Calculated properties

compound, case, theory, VBM depth below vacuum [eV]
BiSbSe3, "sheet, +2% uniaxial strain along a shortest lattice vector, other dimensions held", PBE, 5.73